1T-TiTe2 (space group P-3m1), +1% uniaxial strain along [11-20], other dimensions held | r²SCAN+D3(BJ) | electronic DOS in a window of about ±0.2 eV centered on the Fermi energy: 0.422 states/eV per atom | mean magnitude of the group velocity on the Fermi surface: 3.933 10⁵ m/s | strain-induced change in total energy: 0.657 meV per atom | σ_uniaxial (tensile > 0): 0.799 GPa